Simulation summary

We ran r2SCAN+rVV10 on Nb4S9 (R3m, rhombohedral) and found that its calculated band-gap energy is 0.00 eV. When CaMgTiO4 (Pnma) is calculated with r²SCAN, the bulk modulus B is 103 GPa. When the NaCa3AlAs2Se2(001) surface (C2/c, monoclinic) is calculated with r2SCAN+rVV10, the γ_surf is 0.54 J/m². When GeTa2O6 (C2/c, monoclinic) is calculated with a learned potential, on slabs that it relaxed and DFT didn't, the area-weighted surface energy of the Wulff shape (MLIP-relaxed slabs, no DFT relaxation) is 0.86 J/m², the fractional contribution of the dominant facet family to the Wulff surface area, using MLFF-relaxed rather than DFT-relaxed slabs is 43 %, the flatness of the Wulff construction from slabs optimized with a machine-learned interatomic potential and not with DFT is 1.79, the elongation of the Wulff construction from slabs optimized with a machine learning interatomic potential but not with DFT is 1.13 and the Wulff particle sphericity Ψ (surface slabs relaxed by a machine-learning force field, not DFT) is 0.85. When the Ca5YGe3(010) surface (Imm2, orthorhombic) is calculated with r²SCAN, the WF is 2.65 eV. When CsSc3S4 (R-3m) is calculated with r2SCAN+rVV10, the density is 3.87 g cm⁻³, the formation energy with respect to competing phases is 13 meV per atom, the cohesive energy (E_coh) is 5.29 eV per atom and the total density of states (TDOS) at E_F is 0.40 per eV per atom. We ran r²SCAN on Rh2NbSn (I4/mmm, tetragonal) and found that its shear modulus μ is 66 GPa and its E-modulus is 180 GPa. When InMoO4 (P-3m1) is calculated with r²SCAN, the magnetization M is 0.00 Bohr magnetons per atom. We ran r²SCAN on the wolframite-type MgMoO4(110) surface and found that its γ_surf is 0.70 J/m². When As23Se2S24Br23 (P1, triclinic) (spin-paired calculation) is calculated with HSE06+D3, the calculated band-gap energy is 1.67 eV. When interstitial Ag in BiInO4 (P-421m) is calculated with r²SCAN, the Ag binding energy (one added atom) is -1.03 eV, the volume occupied by a single inserted Ag atom is 17.0 Å3 and the total magnetic moment of the cell with one extra Ag atom relative to the pristine cell is 0.00 μB. We ran r2SCAN+D4 on Ge3Sb2Se6 (P3m1) and found that its volume per atom is 25.6 Å3/atom. When SnGeTe2 (Pm, monoclinic) is calculated with r2SCAN+rVV10, the E_form is -0.14 eV per atom. We ran r²SCAN on Sc12Co6Sb (Im-3, cubic) and found that its volume per atom is 19.1 Å3/atom. When Sr2Ru3O8 (C2/m, monoclinic) is calculated with HSE, the calculated direct band gap is 2.01 eV. We ran r²SCAN on TaMn2Co3Sb3 (Imm2, orthorhombic) and found that its E_form is -0.23 eV per atom.